Simulation summary

With PBE, we obtain for Sn₂Hg₂BaNa (P6̄m2, #187) a volume of 29.7 Å³/atom.